Calculated properties

ωB97X-D3(BJ) gives the post-reactive complex for TaH2(CH3O)3 + AlH3 → TaH3(CH3O)2 + AlH2(CH3O) (ligand exchange, gas phase) (spin singlet) a d(Al–O) for the bond formed by the reaction of 1.82 angstrom and a MBO of the Al–O bond that forms in the reaction of 0.69.